* GaNiIrLi in F-43m: r2SCAN-L density of states within about 0.2 eV of the Fermi energy 0.345 states/eV per atom, mean carrier speed at the Fermi energy 6.481 10⁵ m/s
* magnesium orthostannate (Mg2SnO4) in Cmc2_1: rSCAN calculated bandgap 3.37 eV
* KBrF6 in R-3m: LDA (VWN) calculated bandgap 3.84 eV
* GaNi2Fe4Ge in P-4m2: MACE-MPA-0 (machine-learned potential) lowest zone-center optical phonon frequency (negative if imaginary) 90.91 1/cm